DFT results

decomposition of adsorbed CH$_{3}$N(CH)CH$_{3}$ to adsorbed N(CH$_{3}$)$_{2}$ and adsorbed CH on Al/Ni-terminated NiAl(110) was studied in harmonic transition-state theory on RPBE//rev-vdW-DF2, where its log10(k$_{f}$/s⁻¹) at 200 °C equals 6.8, its log10(k$_{f}$/s⁻¹) at 300 °C equals 8.0, its log10(k$_{f}$/s⁻¹) at 400 °C equals 9.0 and its lg(k$_{rev}$/s⁻¹) at 300 °C, site-normalised, unit coverages equals 6.3.

An O atom (bonded to 1 In, 1 Ga and 1 Zn; to 1 In and 2 Ga without the defect; 1.82 Å from the defect) at an O vacancy (charge +2; the missing O was bonded to 1 Ga and 2 Zn; nearest metals Zn at 1.9 Å, Zn at 2.0 Å, Ga at 2.2 Å, Zn at 3.3 Å and Ga at 3.5 Å) in amorphous InGaZnO4 of low density (5.24 g/cm³) was studied in r2SCAN meta-GGA (remark: such values missed their lab check; a learned potential made the glass), where its ¹⁷O quadrupole coupling C_Q (eQV_zz/h) equals 4.25 MHz and its quadrupolar asymmetry parameter η$_{Q}$ equals 0.57.

Within r2SCAN+rVV10, bis(ethylcyclopentadienyl)ruthenium adsorbed on a full inhibitor layer of pivalic acid (bound by tBuCOOH + OH* → C5H9O2* + H2O; 2.8 per nm²) on a-SiO$_{2}$ slab with 4.1 surface OH per nm² (supercell area of 1.45 nm²) (remark: not checked against measurements; one patch of a glass that a learned potential made; the slab has a lower form) is found to have an adsorption energy for molecular (undissociated) adsorption, negative if favourable of -0.66 eV.

Within transition-state theory on PBEsol with r2SCAN+rVV10's prefactor, a single chlorine atom on the (111) face of aluminum (remark: the same calculation in r2SCAN+rVV10 missed its lab check on barriers; only a scale, as the barrier is under 3 kT) is found to have a Γ$_{hop}$ per path in the easiest direction at 250 °C of 1.9e+11 s⁻¹ and a Γ$_{hop}$ per path in the easiest direction at 400 °C of 3e+11 s⁻¹.

the gas-phase reaction Mo((CH3)3CN)2Cl2 → Mo(CH3C(CH3)N)((CH3)3CN)Cl2 + CH3 was studied in a collision-limit estimate on r2SCAN-D4//PBE0-D3(BJ) with Lindemann falloff (remark: not checked against measurements), where its log10 of the upper-bound rate coefficient in s⁻¹ (300 °C, 100 Pa N$_{2}$ buffer gas) equals -0.9.

the reaction AlH(CH3)Br* → AlHBr* + CH3* on Al/Sc-terminated Al3Sc(111) was studied in r2SCAN+rVV10//rev-vdW-DF2 (remark: this method puts whole depositions too far uphill), where its reaction energy E$_{rxn}$, non-interacting separate adsorbates equals 0.14 eV.

Within rev-vdW-DF2, the dissociation of adsorbed Al(C$_{2}$H$_{5}$)(CH$_{3}$) into adsorbed Al(CH$_{3}$) and C$_{2}$H$_{5}$ on the Al-terminated Al$_{3}$Ta(110) surface (remark: this method puts whole depositions too far uphill) is found to have a reaction energy E$_{rxn}$, non-interacting separate adsorbates of 0.24 eV.

The reaction H2O(g) → OH* + H* (dissociative adsorption; OH goes to the Al atom and H to the N atom) at two top atoms that surface each other across a trough (bare Al and bare N) on clean (10$\bar{1}$0) face of AlN (surface supercell of 1.23 nm²) was studied in r2SCAN+rVV10, where its ZPE correction to the reaction energy, separated reactants → product equals 0.08 eV.

Within HSE06 on r2SCAN geometries, a Ga atom (bonded to 5 O; 3.93 Å from the defect) at an O vacancy holding one H (charge +1; as H on metal; the missing O was bonded to 2 In and 1 Ga; nearest metals Ga at 1.7 Å, In at 2.1 Å, In at 3.3 Å, In at 3.5 Å and Ga at 3.6 Å) in amorphous oxide with a metal composition of In:Ga:Zn = 2:3:1 (remark: such values missed their lab check; a learned potential made the glass) is found to have a C_Q(⁷¹Ga) of 14.5 MHz.

Within PBEsol at r2SCAN's lattice, H in an interstitial position (H$_{\mathrm{i}}$) in β-Si$_{3}$N$_{4}$ (charge state -1, Cs symmetry) is found to have a ⟨d(H–Si)⟩ over 2 Si neighbors of the defect H of 1.609 Å.

Within r2SCAN-D4//ωB97X-D3(BJ), the gas-phase ion-pair formation e⁻ + HfEt(NMe2)3 → HfEt(NMe2)2⁺ (rearranged) + NMe2⁻ + e⁻ (remark: not checked against measurements) is found to have an E$_{th}$ (thermochemical, 0 K) of 8.88 eV.

A metal with a share of the trapped electrons at interstitial H (charge -1; with two electrons trapped on metals) in amorphous In$_{2}$O$_{3}$ was studied in HSE06 ΔSCF on r2SCAN geometries (remark: not checked against measurements; a learned potential made the glass; most sites may ionize in a larger cell; some sites aren't minima in HSE06; most sites include a lasting rearrangement of the glass; most sites are probably less stable than at charge +1), where its In 3d binding energy shift scatter (1σ, 29 sites where the selected atom is In) equals 0.24 eV.